First-principles data

monoclinic HfO₂, vacancy on the hafnium sublattice (V_Hf), charge +1, spin 1/2, about C1 symmetry, nucleus: Hf with 7 O at 2.03 to 2.19 Å, 2.18 Å from the atom with the most spin
functional: r2SCAN on HSE06 geometries
remark: a lower, rearranged state exists; the state is in doubt; the isotropic part lacks core polarization
isotropic hyperfine coupling constant of ¹⁷⁷Hf: -21.1 MHz
¹⁷⁷Hf anisotropic hyperfine parameter b (A∥ = a + 2b): -0.64 MHz